formula  symmetry  system  theory  remark  result
HfO2  Pca2_1, #29  Y atom occupying a Hf lattice site adjacent to a Zr atom occupying a Hf lattice site, charge +1, spin 1, about C1 symmetry, nucleus: Zr with 7 O at 2.03 to 2.26 Å, part of the defect, 4.37 Å from the atom with the most spin  DD-PBE0 on HSE06 geometries  the isotropic part is numerically unsure by about 3 MHz; the electron may be partly the host's own; the isotropic part lacks core polarization  a_iso(⁹¹Zr) -0.06 MHz
cubic Y2O3  Ia-3  Zr on Y's site next to interstitial H, charge 0, C1 symmetry, local vibrational mode: the 2nd highest of 3  r2SCAN  -  wave number within the harmonic approximation 1110 cm-1; harmonic wavenumber with deuterium substituted for the hydrogen atom of the defect 798 cm-1
pristine (101) facet of anatase TiO2  -  C atom (in C4H12HfN2; bonded to 3 H and N; one of 4 alike) of the adsorbed product of the step Hf(NMe2)3* → Hf(NMe2)2* + NMe2* (earlier: Hf(NMe2)4 dissociates at its bond to NMe2), coverage 0.86 per nm²  HSE06 ΔSCF on r2SCAN+rVV10 geometries  not checked against measurements; the product may have lower forms  C 1s binding-energy shift relative to gas-phase Hf(NMe2)4 (C bonded to 3 H and N), averaged over 8 atoms of this kind -0.38 eV
a-InGaZnO (In:Ga:Zn = 2:3:1)  -  O atom (bonded to 2 In and 1 Ga; 3.83 Å from the defect) at an O vacancy holding one H (charge -1; as H on metal; the missing O was bonded to 3 In; nearest metals In at 1.8 Å, In at 2.3 Å, In at 2.5 Å, Zn at 2.9 Å and Ga at 3.0 Å)  r2SCAN  such values missed their lab check; a learned potential made the glass; metals trap two of the electrons, and in HSE06 such forms are almost never as stable as charge +1  ¹⁷O quadrupolar coupling constant C_Q 5.08 MHz; asymmetry η_Q of the quadrupole coupling tensor 0.53
NiSi  Pnma, #62  interstitial P, P takes a site of Si and pushes that atom out, under 1 bar each of PH3 and H2, if no compound forms  r2SCAN+rVV10 on rescaled r2SCAN geometries  not checked against measurements; the lowest interstitial has a host atom off its site, which may take a high barrier to reach; in the undisturbed crystal it would dissolve less, bind to vacancies much more strongly and perhaps move faster  common logarithm of the equilibrium P-to-host atom ratio in solid solution at 100 °C -33.6; common logarithm of the equilibrium P-to-host atom ratio in solid solution at 400 °C -18.2; common logarithm of the equilibrium P-to-host atom ratio in solid solution at 800 °C -10.9
low-density a-SiO2  -  reaction Si-O + H2 → Si-H + H-O of one molecule with one Si-O bond, at one 1.62 Å bond picked for a low transition state, with the attacked Si bonded to 4 O, and the leaving O to 2 Si at an angle of 129° to the bond, before the molecule comes  r2SCAN+rVV10  the glass is a bond-switching model  Bader atomic charge Q of the attacked silicon centre 3.26 e; net Bader charge on the departing O -1.63 e
SiH2Cl2 adsorbed on Si-terminated PtSi(011) (axes b < a < c) precovered with 6.3 Cl per nm²  -  1.58 nm² cell  optB88-vdW//rev-vdW-DF2  the same calculation in rev-vdW-DF2 missed its lab check on clean surfaces; the surface itself rearranges  E_ads (negative if bound) -0.41 eV; ΔΔE_ads vs. clean surface (positive = weaker binding) 0.05 eV
MoN  Pnma, #62  Pt solute, rich limits set by the pure elements or spontaneous vacancies, ignoring other compounds  PBEsol on r2SCAN geometries  not checked against measurements; the perfect host can distort, which makes this less sure; this route is in doubt  Q_int (equilibrium, Mo-rich, from the most stable site) 7.00 eV; Q_int (equilibrium, N-rich, from the most stable site) 8.07 eV
trivalent Ge center back-bonded to two Ge atoms and one O atom near the Ge(001)/GeO2 interface  -  0.9 Å into the Ge from interface 1, total charge 0, reaction: Ge-H + NH3 → Ge-NH2 + H2  r2SCAN+rVV10  one path at one site in one model; the bonds that change differ from those named; an end point may not be fully relaxed; may include a change elsewhere in the stack; more than one step, with one saddle converged; the path dips below its start; not checked against measurements  forward reaction barrier 1.38 eV
beta-Ga2O3  C2/m, #12  vanadium atom occupying a Ga lattice site, on the Ga site with 6 O neighbours at a mean 2.00 Å, net spin 0 μB at charge +2 and 1 μB at charge +1, in a metastable form at charge +2  DD-r2SCAN  from an extrapolated curve; such barriers missed their lab check, and real ones can be far lower  classical thermal barrier for electron capture from the 1D configuration-coordinate model, starting charge state +2 1.61 eV
amorphous In2O3  -  one He atom, at one cell's lowest site, centred 2.16 Å from the nearest atom of the undisturbed glass, closest contact He to O 2.27 Å, at rest  r2SCAN+rVV10  a learned potential made the glass  atoms-in-molecules (AIM) charge on helium -0.04 e; max. atomic displ. (host atoms) 0.11 Å; distortion energy of the glass matrix 0.05 eV
*Ti(CH3)Cl3 + *H → *TiCl3 + *CH4 on C54-TiSi2(111), Si-terminated, with 17.6 H/nm² preadsorbed  -  1.36 nm² cell  harmonic transition-state theory on RPBE//rev-vdW-DF2  the surface itself rearranges; the layer rearranges into a higher form than its reference, and a lower one may exist; it may split as it lands; the layer has a lower arrangement that the search missed; the barrier may be far too high, as the path may not begin at the reactant's lowest pose; the search may have missed a lower arrangement of the layer; may include a further rebuilding of the surface; may be too fast, as any rise to the separated fragments isn't counted  log10 of the site-normalized forward rate constant in s⁻¹ at unit coverages, 200 °C 5.0; log10 of the site-normalized forward rate constant in s⁻¹ at unit coverages, 300 °C 6.6; log10 of the site-normalized forward rate constant in s⁻¹ at unit coverages, 400 °C 7.7
a-InGaZnO (In:Ga:Zn = 1:3:6)  -  In atom (bonded to 5 O; 2.75 Å from the defect) at an O vacancy with one H 2.4 Å away (charge -1; as H on metal; the missing O was bonded to 2 In, 1 Ga and 1 Zn; the metals nearest to the vacant site are In at 1.7 Å, Ga at 1.9 Å, Zn at 2.3 Å, In at 2.6 Å and Zn at 3.4 Å)  LAK on r2SCAN geometries  such values missed their lab check, which had only other elements; a learned potential made the glass; it may ionize in a larger cell; metals trap two of the electrons, and in HSE06 such forms are almost never as stable as charge +1  ¹¹⁵In quadrupole coupling C_Q (eQV_zz/h) 203 MHz
Ge4SeS3  P-1  Re on Ge's site, an ordered alloy, on the 2i site with 2 S + 1 Se neighbours at a mean 2.48 Å  HSE06  -  FWHM at 300 K of the luminescence from electron capture by a centre of charge 0 0.26 eV
N vacancy near the interface of SiO2 on Si3N4 (model 2)  -  6.3 Å into the amorphous Si3N4 from interface 2, at a site bonded to 3 Si, Fermi level at the VBM of amorphous Si3N4, against N2 molecules  r2SCAN  one site in one model; not checked against measurements  formation energy (q = +2) 1.46 eV; formation energy (q = +1) 2.29 eV; formation energy (q = 0) 3.04 eV; formation energy (q = -1) 5.07 eV
hydroxylated (0001) surface of α-Al2O3 with a bridging OH density of 15.3 nm⁻²  -  reaction Ni(CO)4 → Ni(CO)3* + CO (neutral ligand's displacement), 1.37 nm² cell  r2SCAN+rVV10  -  d(Ni–O) at the TS (bond formed) 2.79 Å; d(Ni–C) at the TS (bond cleaved) 2.57 Å; minimum possible magnitude of the imaginary frequency at the saddle point 161 cm-1
pre-abstraction complex for Nb(CH3)3Cl2 + SiCl3 → Nb(CH3)3Cl + SiCl4 (gas phase)  -  doublet  PBE0-D3(BJ)//ωB97X-D3(BJ)  not checked against measurements  enthalpy minus the summed enthalpies of the isolated reactants, all at 298 K -15.6 kJ/mol
IrSi  Pnma, #62  interstitial F, another low site, F next to 1 Si, 1.07 Å from the nearest ideal Si site  r2SCAN  not checked against measurements  ΔE vs. r2SCAN ground-state site (F coordinated by 1 Si + 1 Ir, off-site host Si), excl. ZPE 0.03 eV
C vacancy near the nitrided SiO2/4H-SiC interfaces on both polar faces  -  3.8 Å into the 4H-SiC from interface 1, the Si face, (0001), of 4H-SiC against nitrided SiO2, at a site bonded to 4 Si  r2SCAN  one site in one model; a metastable level in HSE06; the same calculation in HSE06 missed its lab check  defect level (0/-1) above E_V of 4H-SiC 2.15 eV; defect level (-1/-2) above E_V of 4H-SiC 2.06 eV
interstitial H near the interfaces of the ZrO2/SiO2 stack on Si(001)  -  2.7 Å into the amorphous SiO2 from interface 3, the second interface of SiO2 with ZrO2, bonded to 1 O at charge +1, bonded to 1 Si at charge -1, Fermi level at the VBM of Si, against H2 molecules  HISS  one site in one model; not checked against measurements  formation energy (q = +1) -0.33 eV
MoC  P-6m2  Be migration by the vacancy mechanism, on C's site, paired with a vacancy of C  RPBE on r2SCAN geometries  not checked against measurements; activation energies built on it missed their lab check  E_m in the (001) plane 2.21 eV; E_m (3D), upper bound 4.02 eV; peak energy of the highest impurity–vacancy exchange step, measured from the most strongly bound impurity–vacancy pair 0.82 eV
adsorbate-free, TiO2-terminated (001) slab of tetragonal SrTiO3  -  etch step *TiF3 + HF(g) → *TiF3-F + H (on 1 O), where F is shared with Ti, Sr and Sr (HF splitting its H-F bond; once the site has reacted with 3 HF), 1.21 nm² cell  rev-vdW-DF2//r2SCAN+rVV10  not checked against measurements  E_a from an intermediate 0.55 eV; ΔE_TS (relative to the separated reactants) -0.43 eV
Ti(C2H5)F3 + Zn(C2H5)2 → Ti(C2H5)2F2 + Zn(C2H5)F (gas-phase ligand exchange)  -  -  collision-limit rate theory on ωB97M-V//ωB97X-D3(BJ)  not checked against measurements; no saddle was found, and the real rate may be far lower  log10 per-collision reaction probability (upper bound, 100 °C, high-pressure limit) -12.7; log10 per-collision reaction probability (upper bound, 200 °C, high-pressure limit) -10.0; log10 per-collision reaction probability (upper bound, 300 °C, high-pressure limit) -8.3; log10 per-collision reaction probability (upper bound, 400 °C, high-pressure limit) -7.0
HfZrO4  P21  Rh on Hf's site, an ordered alloy  HSE06  less sure for a partly filled d or f shell; an unsure finite-size correction; the host's gap may be too narrow  charge-state transition level (5−/3−) referenced to the VBM 4.84 eV; charge-state transition level (5−/3−) under the CBM 0.90 eV